Calculated properties

compound & symmetry & case & method & remark & result \\
\hline
ZnO & - & S_O, charge 0, atom: O with 4 Zn at 1.98 Å, 5.2 Å from the defect & HSE06 ΔSCF on r2SCAN geometries & such values missed their lab check & O 1s core-electron binding energy shift (ΔCEBE) relative to the pristine lattice 0.02 eV \\
α-cristobalite SiO2(101) slab terminated by 2.4 Me3SiO and 2.4 OH groups per nm² of surface & - & O atom (in C5H2F6O2; bonded to H and C; donating an H bond to O) of reacted hexafluoroacetylacetone (enol) (turned into C6H5F6O2 (with CH3 from the slab, on Si)), areal coverage of 0.61 per square nanometer & HSE06 ΔSCF on r2SCAN+rVV10 geometries & its lab check passed, but had no case like this; one of several forms of this termination; other products may be lower & O 1s core-electron binding energy (CEBE) from the adsorbate-free substrate's vacuum level on a scale anchored to one measured line 538.27 eV; O 1s binding energy shift relative to the substrate peak 1.04 eV \\
single gas-phase pair of neutral Ru and Hg atoms & - & lowest-energy state found, separate α and β spatial orbitals & scalar-relativistic r2SCAN & - & S² expectation value at an internuclear distance of 0.4 Å 6.01; S² expectation value at an internuclear distance of 0.45 Å 6.02; S² expectation value at an internuclear distance of 0.5 Å 0.00; S² expectation value at an internuclear distance of 0.6 Å 0.00; S² expectation value at an internuclear distance of 0.7 Å 0.00; S² expectation value at an internuclear distance of 0.8 Å 0.00 \\
an isolated pair of neutral Cl and Au atoms & - & lowest electronic state found, relative to the separate atoms & scalar-relativistic PBE0 & not checked against measurements & interaction energy at a separation of 1.3 Å 33.81 eV; interaction energy at a separation of 1.4 Å 20.36 eV; interaction energy at a separation of 1.5 Å 11.52 eV; interaction energy at a separation of 1.6 Å 5.753 eV; interaction energy at a separation of 1.8 Å -0.267 eV; interaction energy at a separation of 2 Å -2.431 eV \\
Cl_Mo in the outermost atomic layer of Mo(110) & - & Cl moves off-site on relaxation & r2SCAN+rVV10 on rescaled rev-vdW-DF2 geometries & the same calculation in rev-vdW-DF2 missed its lab check on pure metals & E_f(Cl_Mo) vs. HCl(g) − 0.5 H2(g) and solid Mo -1.07 eV; E_seg (vs. equivalent site 4.4 Å deep, negative when this site is preferred) -5.06 eV \\
Ru (0001), bare & - & reaction HfCp(NMe2)3 → Hf(C5H5)(NMe2)2* + NMe2* (HfCp(NMe2)3 = (cyclopentadienyl)tris(dimethylamido)hafnium) at a full inhibitor layer of isopropanol (bound by iPrOH → C3H7O* + ½ H2; 3.8 per nm²), surface cell area 1.57 nm² & rev-vdW-DF2//r2SCAN+rVV10 & not checked against measurements; from a constrained structure, not a true saddle; the inhibitors move aside, over an unknown barrier & ΔE‡ relative to the separated reactants 2.24 eV; activation barrier relative to the adsorbed state 2.78 eV; inhibitor-induced shift in transition-state energy (inhibited minus uninhibited surface, each at its best site) 4.01 eV \\
monoclinic (P21/c) HfO2 & - & clamped to the polar phase's (011) plane at +2% biaxial strain, in its own lowest orientation & r2SCAN+rVV10 & not checked against measurements & average clamped static dielectric constant 19.2; static permittivity normal to the film (at fixed strain, with its long axis at about 45° to the film's normal, its twofold axis in the film's plane and the normal within its obtuse angle) 20.8; orientationally averaged ε∞ 4.78; lowest principal clamped static permittivity ε^S 16.8; intermediate principal static dielectric constant (strain-clamped) 19.8; maximum principal static dielectric constant, strain-clamped 20.9 \\
Al & Fm-3m, No. 225 & uniaxial tension along [100] superimposed on a constant hydrostatic tensile stress of 2 GPa, other stress components relaxed, stress and strain relative to the hydrostatic state & RPBE & - & true tensile stress σ at ε = 15% 6.80 GPa; true tensile stress σ at ε = 17.5% 7.51 GPa \\
CaSi & Cmcm, No. 63 & Si_i, lowest-energy non-dumbbell interstitial found, in an open site & PBEsol + dilute-defect thermodynamics with r2SCAN vibrations & not checked against measurements & base-10 logarithm of the equilibrium number of defects per lattice site at 400 °C in the stoichiometric compound -15.8; lg cd at thermal equilibrium, 400 °C, +0.2 at.% Ca off stoichiometry, cd per lattice site -24.7; lg cd at thermal equilibrium, 400 °C, +0.2 at.% Si off stoichiometry, cd per lattice site -10.7 \\
SiC & F-43m, No. 216 & Sc_Si at the (111) extrinsic stacking fault, charge state -1 & r2SCAN meta-GGA & not checked against measurements & dopant segregation energy at the site closest to the fault plane, taken from the side of the polar fault with the lower dopant energy, negative values meaning segregation is favored -0.164 eV \\
amorphous indium gallium zinc oxide with an atomic ratio of In:Ga:Zn = 1:1:2 & - & O atom (bonded to 2 Ga and 1 Zn; 3.56 Å from the defect) at interstitial H (charge -1; as a hydroxyl; nearest metals Zn at 2.4 Å, Ga at 2.6 Å, Ga at 2.7 Å, Zn at 3.0 Å and Ga at 3.0 Å) & r2SCAN meta-GGA & such values missed their lab check; a learned potential made the glass; metals trap two of the electrons, and in HSE06 such forms are almost never as stable as charge +1 & ¹⁷O C_Q 5.39 MHz; electric field gradient asymmetry parameter 0.15 \\
Mn at the Rh(111)/β-Si3N4(0001) coincidence interface & - & solute on an Rh site 0.8 Å from the interface, one per 1.56 nm², 25:3 cell match, 30° rotation, Si3N4 strain 2% and 2% & r2SCAN meta-GGA & not checked against measurements; an idealized interface, with no sites tried inside the Si3N4 & energy of the segregated solute minus that of the solute on a substitutional site in bulk Rh -0.34 eV \\
dissociative ionization of gaseous P(SH)3 to P(SH)2⁺ + SH + 2e⁻ by electron impact & - & - & B2GP-PLYP-D3(BJ)//ωB97X-D3(BJ) & not checked against measurements & 0 K thermochemical limit for the reaction 9.87 eV \\
interstitial oxygen near the interfaces of a HfO2/SiO2 bilayer dielectric on Si(001) & - & 0.6 Å into the Si from interface 1, the upper (001) face of Si against SiO2, bonded to 2 Si at charge 0, bonded to 2 Si at charge -2 & TASK & one site in one model; shallow levels aren't counted & charge state stable for all Fermi levels in the Si band gap 0.00 e \\
In-Zn-O in the amorphous phase (In:Zn at. ratio 2:1) & - & Zn atom (bonded to 4 O at 1.95 to 2.01 Å), quenched structure 1, no defects & r2SCAN meta-GGA & such values missed their lab check; a learned potential made the glass & ⁶⁷Zn quadrupole coupling C_Q (eQV_zz/h) 14.0 MHz; electric field gradient asymmetry parameter 0.74 \\
(2×2) phase of fcc-site O on Ir(111) at 1/4 ML coverage & - & surface Ir atom (bonded to 9 Ir, and to N of the adsorbate; 1.2 Å below the adsorbate-free surface's top heavy atom) beside adsorbed atomic N, areal coverage of 0.98 per square nanometer & PBEsol ΔSCF on r2SCAN+rVV10 geometries & - & Ir 4f7/2 BE (vs. EF, one-point calibration to experiment) 60.57 eV; Ir 4f7/2 binding energy shift relative to the substrate peak -0.23 eV \\
ZrN & Fm-3m & Al on N's site & r2SCAN meta-GGA & not checked against measurements & dissolution energy of Al with bulk Al and N2 as reference states 8.16 eV \\
gas-phase dissociative electron attachment e⁻ + Ni(vtms)(CO)2 → Ni(vtms)(CO)⁻ + CO & - & vtms: vinyltrimethylsilane & r2SCAN-D4//ωB97X-D3(BJ) & not checked against measurements; the double hybrid and the other functionals disagree & 0 K thermochemical limit for the reaction 1.01 eV \\
polar orthorhombic (Pca21) HfO2 with Al on 6.25% of the cation sites and compensating vacancies on 1.56% of the O sites & - & (111) film, 0% biaxial strain, one Hf30Al2O63 SQS & GGA-PBEsol & not checked against measurements & average clamped static dielectric constant 24.2; low-frequency dielectric constant along the growth direction at constant strain 26.0; orientationally averaged ε∞ 5.03; static dielectric tensor component ε11 at fixed strain, with 1 along the long axis a 20.4; ε22^S (static) 24.7; εc at fixed strain (static, polar axis) 27.6 \\
rutile TiO2 with 4 interstitial H and 1 Ti vacancy in 8 formula units & - & lowest-energy arrangement identified, zero stress, space group P1, ideal rutile cell setting with a ≤ b & PBEsol on r2SCAN+rVV10 geometries & not checked against measurements & mean Born effective charge Z*aa of H 0.75 e; mean Born effective charge Z*bb of H 0.79 e; average dynamical effective charge of hydrogen in the c direction 0.65 e \\
amorphous InGaZnO4 (cooled at 270 K/ps) & - & Ga atom (with a share of the trapped electrons; neighbours O at 1.84, 1.88 and 1.97 Å; nearest metal Zn at 2.52 Å; 1.47 Å from the defect) at an O vacancy (charge 0; the missing O was bonded to 1 Ga and 2 Zn; nearest metals Ga at 1.5 Å, Zn at 1.7 Å, Zn at 1.9 Å, Ga at 2.7 Å and Ga at 2.7 Å) & r2SCAN meta-GGA & not checked against measurements; a learned potential made the glass; includes a lasting rearrangement of the glass; with the core hole its sign may differ & initial-state Ga 1s core-level binding energy shift relative to the Ga average in the defect-free film 0.29 eV; initial-state contribution to the Ga 1s binding energy shift, referenced to the same atom with no defect present 0.52 eV \\
silicon (100)-(2×1) surface with one OH group and one hydrogen atom per dimer and the groups lined up on one side of the row & - & gain peak (mostly the N-C stretch of CH3 bonded to N; the lower in wavenumber of 2 such) in the infrared difference spectrum (after less before, reacting groups only, field normal to the surface, 20 cm-1 line width) of the step O-H* + Hf(NEtMe)4 → O-Hf(NEtMe)3* + HNEtMe, 1.2 nm² surface cell & r2SCAN+rVV10 & the product may have lower forms & band position (harmonic approximation) 1144 cm-1 \\
gas-phase fragmentation [Bi(OH)]⁻ → [OH]⁻ + Bi & - & - & ωB97M-V//ωB97X-D3(BJ) & not checked against measurements & reaction energy for dissociation at 0 K 2.25 eV \\
Hf atom adsorbed on the surface of a freestanding 1T-PtSe2 monolayer & - & - & r2SCAN+rVV10+SOC & depends on the cell's size; the same atoms are lower as another defect; such values missed their lab check & ε(0/-1) − Ev 2.05 eV; Ec − ε(0/-1) -0.66 eV; CTL (0/-1) w.r.t. vacuum -3.70 eV \\